{"compound": "reaction HCl* → Cl* + H* on Si-terminated C54-TiSi2(111) precovered with 7.3 Cl per nm²", "system": "1.36 nm² cell", "method": "harmonic transition-state theory on RPBE//rev-vdW-DF2", "remark": "the layer has a lower arrangement that the search missed; the surface itself rearranges; counts from the reactant's rearranged layer; the top may be too high, as its layer is in a higher form than the reactant's; may include a further rebuilding of the surface", "log10(sr) at 300 °C, with sr the reactive sticking coefficient without blocking by the layer": -5.9}
{"compound": "unsupported (101) nanosheet comprising 5 cationic layers of t-Hf0.5Zr0.5O2 (P42/nmc)", "system": "indexed on a 3.6 × 3.6 × 5.2 Å cell, Hf and Zr in alternate planes, with 4 × (O replaced by NH) on each face per 45 Å² cell", "method": "r²SCAN+rVV10", "remark": "not checked against measurements", "mean bond length of N bound to 4 cations (inside the film) [Å]": 2.19, "mean Bader charge of N bound to 4 cations (inside the film) [e]": -1.67}
{"compound": "amorphous WO3 with 4.1 OH per nm² (a model of tungsten's native oxide)", "system": "inhibitor layer of ethanol (bound by EtOH + OH* → C2H5O* + H2O), 1.46 nm² cell", "method": "rev-vdW-DF2//r²SCAN+rVV10", "remark": "r2SCAN+rVV10 missed its lab check on layers' densities and losses; another form might fill its gaps; one patch of a glass that a learned potential made; this layer may not form", "saturation coverage, until sites run out or further molecules gain over 0.5 eV less than the first [molecules per nm²]": 3.4}
{"compound": "monoclinic HfO2 (P21/c)", "system": "clamped to the polar phase's (111) plane at -3% biaxial strain, in its own lowest orientation", "method": "LDA", "remark": "not checked against measurements; the monoclinic phase is strongly distorted", "ΔE vs. polar Pca21 film [meV per formula unit]": -6.4}
{"compound": "regular C-C bond near the SiO2/4H-SiC interface (polar faces, model 4)", "system": "1.1 Å into the 4H-SiC from interface 1, the Si face, (0001), of 4H-SiC against SiO2, total charge 0, reaction: C-C + H2O → C-OH + H-C", "method": "r²SCAN+rVV10", "remark": "one path at one site in one model; not checked against measurements", "initial-state energy relative to the isolated neutral site and gas-phase H2O [eV]": -0.22, "ETS relative to neutral site + H2O(g) [eV]": 3.15, "FS energy referenced to the separated reactants, neutral site and gas-phase H2O [eV]": 1.47}
{"compound": "gas-phase dissociation InMe3(C2H4) → InMe2(C2H4) + CH3", "method": "B2GP-PLYP-D3(BJ)//ωB97X-D3(BJ)", "remark": "not checked against measurements", "bond dissociation energy D_0 [eV]": 2.65}
{"compound": "unsupported 5-cation-layer ZrO2 (110) slab cleaved from the cubic Fm-3m phase", "system": "bare, held to its symmetry", "method": "r²SCAN+rVV10", "remark": "not checked against measurements; keeps its phase only while its symmetry is held", "cation interlayer distance d_1,2, counted from the surface and averaged over the two sides of the slab [angstrom]": 1.449, "cation interlayer distance d_2,3, counted from the surface and averaged over the two sides of the slab [angstrom]": 1.935}
{"compound": "monoclinic IGZO", "space_group": "P2/m, no. 10", "system": "Mn_Ga defect, Ga and Zn ordered in rows, charge 0, spin 2, about Cs symmetry, nucleus: O with 1 Ga at 1.87 Å, 1 Mn at 1.97 Å and 1 Zn at 1.98 Å, 1.97 Å from the atom with the most spin, mean of 2 alike", "method": "r²SCAN on HSE06 geometries", "electric quadrupole interaction constant eQV_zz/h of O-17 [MHz]": 4.16, "Voronoi spin population of the atom [electrons]": 0.069}